With DFT-PBEsol, we obtain for the (001) face of orthorhombic Sc$_2$InN$_3$ (space group Cmcm, #63) (4.5 Å film) a computed band gap E$_g$ of 1.5 eV.
With DFT-r2SCAN, we obtain for the (001) face of tetragonal NbGa (space group I4$_1$/amd, #141) (4.9 Å film) a surface formation energy of 1.7 J m⁻².
Calculations on monoclinic Li$_2$BaSiSSe$_3$ (space group Cm, #8) with DFT-r2SCAN yield a hole effective mass (harmonic mean over directions) of 0.801 m_0, a VRH shear modulus G of 20.58 GPa, a Hill-averaged Young's modulus of 52.42 GPa, a Poisson's ratio (Hill) of 0.273, a longitudinal wave velocity of the polycrystalline aggregate of 4.178 km/s and a polycrystalline transverse sound velocity of 2.333 km/s.
Calculations on triclinic Sn$_3$Te$_2$S$_2$ (space group P$\bar{1}$, #2) with DFT-r2SCAN yield a density of states N(E) averaged over approximately E$_F$ ± 0.4 eV of 0.347 states/eV per atom.
With DFT-PBEsol, we obtain for tetragonal RuPtNi$_2$ (space group P4/mmm, #123) a volume of 12 A^3/atom.
With DFT-PBEsol, we obtain for the (11$\bar{2}$0) face of trigonal Hf$_3$ZrBi$_2$As$_2$ (space group P3m1, #156) (9.8 Å film) a density of states N(E) averaged over approximately E$_F$ ± 0.2 eV of 0.528 states/eV per atom.
With DFT-HSE06, we obtain for triclinic Al$_5$B$_{20}$CN$_{24}$ (space group P1, #1) a computed max. energy gap near E$_F$ of 2.841 eV, a computed energy separation between the highest filled and lowest empty states of 1.491 eV and a maximum atom-resolved spin moment of 0.317 μB.
With PET-OMAD-S+D3(BJ) (machine-learned potential), we obtain for hexagonal SrTe (space group P6$_3$/mmc, #194) a formation energy of -1.7 eV/atom.
Calculations on Ba on the Y site in wakefieldite (YVO$_4$) (1 in 6) with DFT-PBEsol (remark: doubtful) yield a net spin magnetic moment per cell of 0.337 μB and a maximum atom-resolved spin moment of 0.036 μB.
With DFT-r2SCAN, we obtain for N on the S site (3-fold site) in rhombohedral MgTi$_4$S$_8$ (space group R$\bar{3}$m, #166) (1 in 32) a density of states N(E) averaged over approximately E$_F$ ± 0.4 eV of 0.429 states/eV per atom.
With DFT-HSE06, we obtain for Fe on the Mn site in rhombohedral MgMnC$_2$O$_6$ (space group R$\bar{3}$, #148) (1 in 4) a computed energy separation between the highest filled and lowest empty states of 4.163 eV, a net spin magnetic moment per cell of 19 μB and a maximum atom-resolved spin moment of 4.621 μB.
With DFT-r2SCAN, we obtain for rhombohedral Zn$_2$Pt$_3$Si (space group R$\bar{3}$m, #166) a bulk modulus K of 181 GPa.
With PET-OMat-S (machine-learned potential), we obtain for orthorhombic BaCaCdSb$_2$ (space group Cmc2$_1$, #36) (remark: without LO-TO splitting) a top zone-centre optical mode of 201 cm-1.
Calculations on the (001) face of monoclinic TaPd$_3$ (space group P2$_1$/m, #11) (9.0 Å film) with DFT-PBEsol yield a surface formation energy of 2.1 J m⁻².
Calculations on the (001) face of orthorhombic Y$_2$InN (space group Cmcm, #63) (9.6 Å film) with DFT-PBEsol yield a density of states N(E) averaged over approximately E$_F$ ± 0.2 eV of 0.544 states/eV per atom.
Calculations on a (111)-cut slab of TaRh$_3$ (about 11 Å thick, with Co for the outermost Rh) with DFT-r2SCAN yield a total magnetic moment per atom of 0.4 Bohr magnetons per atom.
Calculations on PtCu3 (space group Pm-3m) with AM05 (remark: doubtful: the average over energy may be far from the value at the Fermi level itself, and can even change the other way) yield a density of states N(E) averaged over approximately E$_F$ ± 0.4 eV of 0.488 states/eV per atom.
Calculations on CdZn3Se2Te2 (space group R3m) with vdW-DF3-opt1 yield a conduction-band effective mass of 0.06 m_0.
With DFT-PBEsol, we obtain for Cs2SnCl2I2 (space group I4/mmm) a volume of 41 A^3/atom.
With DFT-r2SCAN, we obtain for the neutral Ti vacancy (next to 4 Cu and 8 Ti) in tetragonal Ti$_3$Cu (space group P4/mmm, #123) (32-atom cell) a mean outward displacement of first-shell atoms from the defect site of 0.002 Å and a largest host-atom relaxation distance of 0.100 Å.
Calculations on TaMoS2Se2 (space group P3m1) with r2SCAN+D3(BJ) yield a unit cell dimension a of 3.312 Å and a unit-cell parameter c of 25.21 Å.
With DFT-r2SCAN, we obtain for cubic Fe$_2$Ir$_2$O$_7$ (space group Fd$\bar{3}$m, #227) (remark: not the ground state) an elastic tensor component C$_{44}$ of 59.35 GPa, a maximum atom-resolved spin moment of 4.003 μB, a Poisson's ratio (Hill) of 0.332, a longitudinal wave velocity of the polycrystalline aggregate of 6.053 km/s, a polycrystalline transverse sound velocity of 3.038 km/s and a Θ$_D$ (elastic) of 464.6 K.
Calculations on RbGeF2Cl (space group P21/m) with vdW-DF-C09 yield a computed smallest direct gap of 3.841 eV.
With DFT-PBEsol, we obtain for Os on the Ru site in cubic BaRu$_4$Sb$_{12}$ (space group Im$\bar{3}$, #204) (1 in 8) a density of states N(E) averaged over approximately E$_F$ ± 0.4 eV of 0.641 states/eV per atom.